With mBJ, we obtain for CsDySe₂ [R3̄m] (remark: 4f levels left out) a calculated E_g^dir − E_g (mBJ) of 0.64 eV.